## ordered CdS0.5Se0.125Te0.375 (Cm, No. 8)
DFT (r2SCAN) results
enthalpy of formation: -0.68 eV atom⁻¹

## Fr2Zn2Te3 (C2/m, No. 12)
hybrid DFT (HSE06) results
enthalpy of formation: -0.81 eV atom⁻¹

## Zr2ZnAl (Amm2)
r2SCAN+rVV10+SOC results
remark: doubtful: it includes the strain energy of another functional's geometry
enthalpy of formation: -0.40 eV atom⁻¹

## Hf2AgCu (P4mm, No. 99)
DFT (PBEsol) results
enthalpy of formation: -0.14 eV atom⁻¹

## Mn2TiS4 (C2/m, No. 12)
PET-OMat-S (machine-learned potential) results
enthalpy of formation: -0.89 eV atom⁻¹

## LaPtSi2 (Cmcm, No. 63)
DFT (r2SCAN) results
enthalpy of formation: -1.10 eV atom⁻¹

## ScZn2Ga (P4/mmm, No. 123)
hybrid DFT (HSE06) results
enthalpy of formation: -0.40 eV atom⁻¹

## ZrPdGe (P2_1/m, No. 11)
DFT (PBEsol) results
enthalpy of formation: -0.98 eV atom⁻¹